First-principles data

According to LDA, TaPtSe2Te2 (Pm) has a DOS within ~0.2 eV of E_F of 0.589 states/eV per atom.

According to r²SCAN, a sheet of Mo2Nb2Se3Te5 has a DOS within ~0.2 eV of E_F of 0.406 states/eV per atom.

According to LDA, trigonal PbSi2CGe2 (#156) ((0001) in-plane biaxial strain of -1.6%) has a DOS within ~0.2 eV of E_F of 0.289 states/eV per atom.

At the PBE+D3(BJ) level, Ge5Si2C3 (R3m) (+3.6% shear strain between [0001] and [11-20]) shows a DOS within ~0.2 eV of E_F of 0.172 states/eV per atom.

At the GGA-PBE level, C15 Al2Ca (#227) (at 0.5 GPa) shows a DOS within ~0.2 eV of E_F of 0.450 states/eV per atom.

At the GGA-PBE level, rhombohedral Mo3Zr3Si2 (#155) ((0001) in-plane biaxial strain of -1%) shows a DOS within ~0.2 eV of E_F of 1.087 states/eV per atom.

At the r²SCAN level, monoclinic NbVS4 (#10) shows a DOS within ~0.2 eV of E_F of 0.390 states/eV per atom, an electron spin polarization in an energy window around E_F of 58.52 % and a maximum site-projected spin moment of 1.466 μ_B.

At the GGA-PBEsol level, cubic Au3Mg (#221) shows a DOS within ~0.2 eV of E_F of 0.318 states/eV per atom.

At the GFN1-xTB (tight binding) level, trigonal Si2CGe (#156) ((10-10) in-plane biaxial strain of -2%) shows a DOS within ~0.2 eV of E_F of 0.049 states/eV per atom, an energy relative to the unstrained structure of 10.42 meV per atom and an average in-plane stress (tensile positive) of -5.170 GPa.

At the GGA-PBEsol level, rhombohedral InCo4Fe2Si (#166) (remark: doubtful) shows a DOS within ~0.2 eV of E_F of 0.462 states/eV per atom and an electron spin polarization in an energy window around E_F of -16.21 %.

According to LAK, monoclinic Ta2I (#12) has a DOS within ~0.2 eV of E_F of 0.773 states/eV per atom and an average band velocity magnitude at E_F of 4.005 10⁵ m/s.

At the optB86b-vdW level, hexagonal PbCo3Ti3Si2 (#189) shows a DOS within ~0.2 eV of E_F of 0.773 states/eV per atom.